Calculated properties

1. PdAgN2 (space group R-3m): HSE06 atomic volume 12.4 Å³/atom
2. Co4 Si4 Ta1 Zr1 (space group Cmmm, No. 65), +0.8% (001) biaxial strain: MS-B86bl atomic volume 13.0 Å³/atom
3. Al1 Ca3 N3 (space group P4/mmm, No. 123), +1% axial strain in the [001] direction: PET-OMAD-S (machine-learned potential) atomic volume 15.9 Å³/atom
4. Cd1 Li1 Na1 O2 (space group P3m1, No. 156), +3% (112̄0) biaxial strain: PBEsol atomic volume 12.8 Å³/atom
5. Mo4 Nb1 Ti1 (space group P3m1, No. 156): BEEF-vdW atomic volume 16.2 Å³/atom
6. As3 B3 Bi1 Ga1 (space group P3m1, No. 156): PET-OMAD-S (machine-learned potential) atomic volume 17.4 Å³/atom
7. Li2 P2 Zr1 (space group P3̄m1, No. 164): HSE12s+SOC atomic volume 16.9 Å³/atom
8. Ag2 S1 Se3 Si1 Sr1 (space group P1, No. 1): MACE-MPA-0 (machine-learned potential) atomic volume 24.4 Å³/atom
9. MgNa2SiSe4 (space group I-42m): HSE06 atomic volume 27.6 Å³/atom
10. Bi1 Sb1 Sc2 (space group P6₃/mmc, No. 194), at 1.5 GPa: HSE06 atomic volume 25.8 Å³/atom
11. Au1 Mg5 (space group P6̄2m, No. 189): r²SCAN atomic volume 19.9 Å³/atom
12. Cd1 Se2 Sn2 Te1 (space group P3m1, No. 156), +1.5% (0001) biaxial strain: PBEsol atomic volume 26.8 Å³/atom
13. Al1 Ba1 Zn3 (space group I4mm, No. 107): HSE06 atomic volume 23.1 Å³/atom
14. Cd3HgSb4As4 (space group R3m): SOGGA atomic volume 23.9 Å³/atom
15. Pt8 Zr1 (space group I4/mmm, No. 139): HSE06 atomic volume 15.6 Å³/atom
16. Ag3 Ge1 Zr2 (space group Pmm2, No. 25): WC atomic volume 18.0 Å³/atom